Task: estimate the HSE03 result for cubic Ba2TiSnO6 in Fm-3m (remark: doubtful: it includes the strain energy of another functional's geometry).
Answer: energy of mixing from BaSnO3 and BaTiO3 in the Pm-3m structure -8.003 meV/atom